1. interstitial C in the coincidence interface of NiSi2(111), terminated by Si, with TiN(111), terminated by N, ground-state solute site, one solute per 0.88 nm² of interface, lattice-matched at 7:12 surface cells with a 10.9° twist, TiN strained by -2.8% and -2.8%: DFT (r2SCAN) (remark: an idealized interface, with no sites tried inside the TiN) shortest C-N distance from the solute 1.30 Å, Bader charge of the C solute -0.11 e, Voronoi volume of the C solute 10.9 Å³